Simulation summary

Calculations on Pt2La2O5 in P4_2/m, No. 84 with DFT-r2SCAN yield a rms displacement at 298 K (La, c) of 0.070 Å, a rms displacement at 298 K (La, perpendicular to c) of 0.070 Å, a rms displacement at 298 K (Pt, c) of 0.057 Å, a rms displacement at 298 K (Pt, perpendicular to c) of 0.062 Å, a rms displacement at 298 K (O, c) of 0.073 Å and a rms displacement at 298 K (O, perpendicular to c) of 0.078 Å.
Calculations on Y4Al2O9 in P21/c with DFT-r2SCAN yield a rms displacement at 298 K (Y, a) of 0.063 Å, a rms displacement at 298 K (Y, b) of 0.066 Å, a rms displacement at 298 K (Y, c) of 0.072 Å, a rms displacement at 298 K (Al, a) of 0.064 Å, a rms displacement at 298 K (Al, b) of 0.063 Å and a rms displacement at 298 K (Al, c) of 0.063 Å.
With r2SCAN+U, we obtain for NiSO4·H2O in C2/c a rms displacement at 298 K (Ni, a) of 0.077 Å, a rms displacement at 298 K (Ni, b) of 0.081 Å, a rms displacement at 298 K (Ni, c) of 0.076 Å, a rms displacement at 298 K (H, a) of 0.152 Å, a rms displacement at 298 K (H, b) of 0.154 Å and a rms displacement at 298 K (H, c) of 0.152 Å.
With DFT-r2SCAN, we obtain for CrYS3 in Pnma, No. 62 a rms displacement at 298 K (S, a) of 0.083 Å, a rms displacement at 298 K (S, b) of 0.089 Å and a rms displacement at 298 K (S, c) of 0.086 Å.
With DFT-r2SCAN, we obtain for NaH2PO4·2H2O in P2_12_12_1, No. 19 a rms displacement at 298 K (P, a) of 0.123 Å, a rms displacement at 298 K (P, b) of 0.111 Å, a rms displacement at 298 K (P, c) of 0.099 Å, a rms displacement at 298 K (O, a) of 0.156 Å, a rms displacement at 298 K (O, b) of 0.145 Å and a rms displacement at 298 K (O, c) of 0.135 Å.
With DFT-r2SCAN, we obtain for NbYO4 in P2/c, No. 13 a rms displacement at 298 K (Y, a) of 0.063 Å, a rms displacement at 298 K (Y, b) of 0.065 Å, a rms displacement at 298 K (Y, c) of 0.063 Å, a rms displacement at 298 K (Nb, a) of 0.058 Å, a rms displacement at 298 K (Nb, b) of 0.062 Å and a rms displacement at 298 K (Nb, c) of 0.055 Å.
With DFT-r2SCAN, we obtain for MgCaO2 in Pmmn, No. 59 a rms displacement at 298 K (O, a) of 0.072 Å, a rms displacement at 298 K (O, b) of 0.084 Å and a rms displacement at 298 K (O, c) of 0.070 Å.
Calculations on Cr4MgCu2S8 in R-3m, No. 166 with DFT-r2SCAN yield a rms displacement at 298 K (Cu, c) of 0.076 Å, a rms displacement at 298 K (Cu, perpendicular to c) of 0.137 Å, a rms displacement at 298 K (Mg, c) of 0.073 Å, a rms displacement at 298 K (Mg, perpendicular to c) of 0.108 Å, a rms displacement at 298 K (Cr, c) of 0.071 Å and a rms displacement at 298 K (Cr, perpendicular to c) of 0.071 Å.